Simulation summary

Compound; System; Theory; Remark; Decadic logarithm of the rate coefficient in s⁻¹ for reaction out of the adsorbed state at 250 °C
amorphous SiO2 with 4.1×10¹⁴ OH/cm²; "reaction [C2H3O2]* + HfI4 → I* + [C2H3O2]HfI3 at a full inhibitor layer of acetic acid (bound by AcOH + OH* → C2H3O2* + H2O; 3.4 per nm²), less one molecule per cell,, surface cell area 1.45 nm², p = 10 Pa"; transition-state theory on HSE06-D3(BJ)//r²SCAN+rVV10; "not checked against measurements; one patch of a glass that a learned potential made; the slab has a lower form; with estimated vibrations"; -3.9